crystal, symmetry, system, theory, remark, result
TiAs2O7, C2/c, V on Ti's site, r²SCAN with HSE06 band edges, -, trap level Et − Ev (+/0) 2.25 eV; trap depth Ec − Et (+/0) 2.34 eV; trap level Et − Ev (0/-) 3.30 eV; trap depth Ec − Et (0/-) 1.28 eV; trap level Et − Ev (-/3-) 4.48 eV; trap depth Ec − Et (-/3-) 0.10 eV
orthorhombic Mg2Rh3Zn, Cmmm, "(010) facet, terminated by MgRh over RhZn", DFT-r2SCAN, -, Δz of surface Rh (positive away from the slab center) -0.17 Å; Δz of surface Mg (positive away from the slab center) 0.16 Å
zinc blende ZnSe, F-43m, N substituting for Se paired with Li substituting for Zn (NSe–LiZn), DFT-r2SCAN, -, trap level Et − Ev (-/2-) 0.64 eV
rhombohedral lithium hexachloroniobate (LiNbCl6), R-3, Ti substituting for Nb (TiNb), r²SCAN+rVV10 with HSE06 band edges, "The perfect crystal gains by a distortion that a defect or a carrier set off in another calculation, so it is probably unstable at 0 K, and these numbers are for the undistorted form", trap level Et − Ev (+/0) 0.94 eV; trap depth Ec − Et (+/0) 2.19 eV; trap level Et − Ev (0/-) 0.94 eV; trap depth Ec − Et (0/-) 2.19 eV
rutile titanium dioxide, -, vacant Ti site (VTi), DFT-HSE06, sensitive to the host's soft mode; the host may rearrange around v_Ti(0); shallow levels aren't counted, max. stable charge state 0 e
LaGa2, P6/mmm, "(10-11) surface, ending in Ga over La", DFT-r2SCAN, -, surface energy γ 1.0 J m-2
orthorhombic K3ErSi3O8(OH)2, Pnma, small hole polaron, DFT-r2SCAN, -, stabilisation energy of the self-trapped state 1.16 eV; level energy relative to the VBM (E − E_VBM) 3.04 eV; distortion energy E_dist 1.88 eV
orthorhombic Rb2Mg5As4, Cmcm, "Mg self-interstitial (Mg_i), growth conditions giving the lowest defect formation energy", r²SCAN+rVV10 with HSE06 band edges, -, ΔEf(q = +2) with the Fermi energy at the VBM -0.50 eV
CsCl-type HfRh, -, Mg as a dilute alloying solute, DFT-r2SCAN, it replaces Hf, solution energy at the solubility limit -0.01 eV; ΔV on adding the solute -2.6 Å³ per solute atom
Ni3Ge0.75Ga0.25, Pm-3m, random substitutional alloy, DFT-r2SCAN, -, mean separation between nearest-neighbor nickel and germanium atoms 2.50 Å; mean separation between nearest-neighbor nickel and gallium atoms 2.50 Å
tetragonal BaLa2CoS5, I4/mcm, "(101) facet, terminated by a half layer of S over La", DFT-r2SCAN, -, energy of occupied surface states above the valence band maximum 0.37 eV; mean of the two principal surface stresses (tension positive) 0.4 N/m
anti-CdI2-type silver subfluoride, -, "(01-11) facet, terminated by Ag2F over Ag2F", DFT-r2SCAN, -, surface energy γ 0.6 J m-2